Crystal, Symmetry, Case, Functional, Result
scandium indium aluminum nitride (ScInAl2N4), #115, at 10 GPa, r2SCAN, volumetric strain -5.061 %
LuInSi2O7, #5, -, TPSSh, calculated energy gap 4.77 eV